Computed values

SnSiC2 (space group P3m1), P3m1 atomic arrangement with 25% mixed pairs by PET-OMat-S (machine-learned potential) → atomic volume 13.4 Å3/atom
Ta3WC2 (space group P-3m1), P-3m1 atomic arrangement with 12% mixed pairs by PBEsol → atomic volume 13.3 Å3/atom
PdCuIn (space group P3m1) by RPBE → atomic volume 17.0 Å3/atom
NbTa2Al6 (space group C222) by PBEsol → atomic volume 16.5 Å3/atom